CaRu2Zn2B in P4/mmm | r2SCAN meta-GGA | mean atomic volume: 16 Å³ per atom
Li4MgRh3O8 in R-3m | r2SCAN meta-GGA | mean atomic volume: 9 Å³ per atom
Pb2Cu3O2(NO3)2(SeO3)2 in Cmc21 | r2SCAN+U+rVV10 | mean atomic volume: 15 Å³ per atom
YPd5Ga2 in I4/mmm | r2SCAN meta-GGA | mean atomic volume: 16 Å³ per atom